Simulation summary

At the PBEsol+DMFT level, the Fe7W6(10-11) surface in R-3m, No. 166 (4.0 Å film) shows a maximum long-time d-shell magnetic moment in the paramagnetic phase of 1.826 μ_B, a maximum short-time (τ = 0) d-shell moment of 2.376 μ_B and a quasiparticle mass enhancement of 2.628.

At the PBEsol+DMFT level, Pt2FeV in Pmmn, No. 59 shows a maximum long-time d-shell magnetic moment in the paramagnetic phase of 1.762 μ_B and a maximum short-time (τ = 0) d-shell moment of 2.343 μ_B.

According to PBEsol+DMFT, a neutral H monovacancy (site 3 of 4) in H8CdCuO4Cl4 in P-1, No. 2 (36-atom cell) has a maximum long-time d-shell magnetic moment in the paramagnetic phase of 0.886 μ_B and a maximum short-time (τ = 0) d-shell moment of 0.951 μ_B.

According to PBEsol+DMFT, Mo substituting for Nb in double perovskite NbDyBa2O6 (1 in 4) has a maximum long-time d-shell magnetic moment in the paramagnetic phase of 0.838 μ_B and a maximum short-time (τ = 0) d-shell moment of 1.608 μ_B.

According to PBEsol+DMFT, a neutral Al monovacancy (8-fold site) in Al4Fe5Cr in P4/mmm, No. 123 (40-atom cell) has a maximum long-time d-shell magnetic moment in the paramagnetic phase of 1.032 μ_B and a maximum short-time (τ = 0) d-shell moment of 2.033 μ_B.

According to PBEsol+DMFT, Hg substituting for Zn in ZnBi2MnO6 in R3 (1 in 4) has a maximum long-time d-shell magnetic moment in the paramagnetic phase of 2.941 μ_B and a maximum short-time (τ = 0) d-shell moment of 3.137 μ_B.

According to PBEsol+DMFT, CoNiCr4S8 in I-4m2 has a maximum long-time d-shell magnetic moment in the paramagnetic phase of 2.775 μ_B and a maximum short-time (τ = 0) d-shell moment of 3.102 μ_B.

At the PBEsol+DMFT level, Al5NiPt2Cu2 in Amm2, No. 38 shows a maximum long-time d-shell magnetic moment in the paramagnetic phase of 0.019 μ_B, a maximum short-time (τ = 0) d-shell moment of 0.922 μ_B and a quasiparticle mass enhancement of 1.034.

According to PBEsol+DMFT, Mo substituting for Hf in HfZrV4 in F-43m (1 in 4) has a maximum long-time d-shell magnetic moment in the paramagnetic phase of 0.366 μ_B and a maximum short-time (τ = 0) d-shell moment of 1.935 μ_B.

According to PBEsol+DMFT, YCo3Cu2 in P6/mmm has a maximum long-time d-shell magnetic moment in the paramagnetic phase of 0.856 μ_B and a maximum short-time (τ = 0) d-shell moment of 1.602 μ_B.

At the PBEsol+DMFT level, a neutral Ge monovacancy (site 1 of 2) in SnNb5Ge2 in Fmmm, No. 69 (32-atom cell) shows a maximum long-time d-shell magnetic moment in the paramagnetic phase of 0.099 μ_B and a maximum short-time (τ = 0) d-shell moment of 1.753 μ_B.

According to PBEsol+DMFT, Li substituting for Co in Heusler Co2MnGe (1 in 16) has a maximum long-time d-shell magnetic moment in the paramagnetic phase of 3.375 μ_B and a maximum short-time (τ = 0) d-shell moment of 3.554 μ_B.